Simulation summary

Within r2SCAN meta-GGA, LuScNb2O8 (P2) is found to have a crystallographic density Dx of 6.137 g/cm3, an average nearest-neighbor distance of 1.952 Å, a length of lattice vector a of 4.937 Å, a unit cell dimension b of 5.680 Å, a unit-cell parameter c of 5.154 Å and a conventional-cell β of 92.41 °.